Computed values

In the lab, Pb2CoTeO6 (cubic, Fm-3m) shows a density of 8.994 g/cm³ (single crystal, X-ray density from cell).
Task: estimate the r²SCAN+U result for Pb2CoTeO6 (space group P-1, No. 2).
Answer: distance to the convex hull 27 meV per atom, volumetric mass density 8.95 g/cm3 and formation enthalpy with spin-orbit coupling -1.237 eV atom⁻¹

Q: What does r2SCAN meta-GGA give for BaPt6B2 (space group P6/mmm, No. 191)?
A: The N_5d(EF) of Ba in states/(eV·Ba atom) is 0.081, the N_5d(EF) of Pt in states/(eV·Pt atom) is 0.27 and the N_2p(EF) of B in states/(eV·B atom) is 0.16.